Computed values

* Co3CuAl2 intermetallic in P4mm, no. 99: PBEsol+SOC density of states within about 0.2 eV of the Fermi energy 0.719 states/eV per atom, largest local magnetic moment (spin contribution) 1.347 μ_B, largest orbital moment magnitude on any atom 0.048 μ_B
* zirconium titanium silicide ZrTiSi2 in P2_1/m, no. 11: DFT (r2SCAN) density of states within about 0.2 eV of the Fermi energy 0.279 states/eV per atom, ΔE (vs. Pmn21 phase) 17.23 meV per atom